Computed values

In2PdZr (Cmcm, #63)
functional: r2SCAN
volume-specific absorption cross-section σ_abs/V of a small sphere in H₂O (400–700 nm): 15 μm²/μm³
volume-specific absorption cross-section σ_abs/V of a small sphere in H₂O (700–1350 nm): 5.0 μm²/μm³

Ac2SF4 (R-3m)
functional: r2SCAN shifted to the HSE06 gap
index of refraction at 589 nm for light polarized perpendicular to the c-axis: 1.93
c-axis refractive index at 589 nm: 1.90